We ran PBEsol on r2SCAN geometries on an O vacancy (1.2 Å outside the electrode's outer plane; nearest its centre are Mo at 1.8 Å, Mo at 2.0 Å and Al at 2.2 Å) in a stack of a-Al2O3 between two Mo(110) contacts (6.2 extra O/nm²) (remark: atoms' shifts narrowly missed their lab check; one small model of the interface; the stack has a lower, rebuilt form) and found that its defect-induced initial-state Mo 3d CLS of a single atom at 1.8 Å from the centre of the defect is -0.15 eV, its defect-induced initial-state Mo 3d CLS of a single atom at 2.0 Å from the centre of the defect is -0.17 eV, its defect-induced initial-state Al 2p CLS of a single atom at 2.2 Å from the centre of the defect is -0.03 eV, its defect-induced initial-state O 1s CLS of a single atom at 2.4 Å from the centre of the defect is 0.31 eV, its defect-induced initial-state Mo 3d CLS of a single atom at 2.5 Å from the centre of the defect is -0.34 eV and its defect-induced initial-state O 1s CLS of a single atom at 2.7 Å from the centre of the defect is 0.07 eV.
When a single Mn adatom on F-terminated Si(111) (one F per surface Si atom) is calculated with r2SCAN+rVV10 (remark: functionals disagree on its spin; an idealized termination), the nearest-neighbor F distance at the lowest-energy site is 2.25 angstrom, the had at the global-minimum site (zero at the clean surface's outermost atom) is 1.11 angstrom and the abs(μ_spin) on the adatom (Hirshfeld, lowest site) is 5.68 μB.
When the F-Ti pair (F_{O}–Ti_{Ga}) in β-Ga2O3 (#12) (charge +1, spin 1/2, on the O site with 3 Ga at a mean 1.91 Å and the Ga site with 6 O at a mean 2.00 Å, about C1 symmetry, nucleus: Ga with 4 O at 1.83 to 1.88 Å, 3.45 Å from the atom with the most spin) is calculated with HSE (remark: rough, as it's sensitive to the k-mesh; the isotropic part lacks core polarization), the smallest-magnitude principal value of the ⁶⁹Ga hyperfine tensor is 17.8 MHz, the gallium-69 hyperfine parameter along the principal axis of second-strongest coupling is 18.2 MHz and the ⁶⁹Ga A-tensor eigenvalue of largest magnitude is 20.4 MHz.
When gaseous MnH (name: manganese monohydride) is calculated with B2GP-PLYP-D3(BJ)//ωB97X-D3(BJ) (remark: this method's mean absolute error is over its lab check's limit; a ground state's spin is unsure), the adiabatic electron affinity is 0.70 eV.
When an interstitial S atom (S_{i}) in rutile GeO2 (lowest-energy structure on the migration pathway) is calculated with HSE (remark: a rival form or path lies close; not checked against measurements), the lowest principal value of the elastic dipole tensor for q = +2, EF = E_VBM (positive = expansive) is 27.5 eV, the intermediate principal double-force moment of the defect (elastic dipole, positive = expansive), charge +2, Fermi level at the top of the valence band is 30.0 eV and the highest principal component of the elastic dipole tensor, P_max (charge state +2, Fermi level at the valence band maximum, positive for expansion of the host) is 39.7 eV.
We ran RPBE on W substituting for Ru at the RuAl(110)/Ti-terminated TiN(111) coincidence interface (area per solute 1.64 nm², supercell with 13:21 surface cells, rotation angle 11.3°, in-plane strains in TiN of 1.7% and -1.2%) (remark: not checked against measurements; an idealized interface, with no sites tried inside the TiN) and found that its E_seg at the most stable segregation site, relative to a substitutional site in bulk RuAl (negative if bound) is -0.01 eV.
When an O atom (neighbours Zn at 1.89 Å (which has 3 O), Zn at 1.96 Å (4 O), Zn at 2.00 Å (4 O), Zn at 2.05 Å (4 O); 3.11 Å from the defect) at an O vacancy (charge 0; the missing O was bonded to 2 In and 2 Zn; nearest metals In at 1.5 Å, Zn at 1.9 Å, Zn at 2.4 Å, In at 2.5 Å and Zn at 2.9 Å) in amorphous In-Zn-O with In:Zn = 1:2 (1 eV broadening, energies calibrated against the measured ZnO peak) is calculated with LAK with a full core hole on r2SCAN geometries (remark: not checked against measurements; a learned potential made the glass; includes a lasting rearrangement of the glass), the X-ray absorption cross-section σ at O K-edge peak 1 of 4 is 0.84 Mb, the oxygen K-edge photoabsorption cross section at peak 2 of 4 is 1.09 Mb, the absolute height of the 3rd of 4 oxygen K-edge absorption peaks is 0.45 Mb and the oxygen K-edge X-ray absorption cross section at peak 4 of 4 is 0.37 Mb.
When MoOF4 + H2O2 → MoO(OOH)F3 + HF (gas-phase protonolysis) is calculated with ωB97X-D3(BJ), the entropy of the singlet transition state relative to the separated reactants at 298 K and 1 bar is -158.4 J/(mol K) and the ΔZPVE from the separated reactants to the singlet TS is -3.8 kJ mol⁻¹.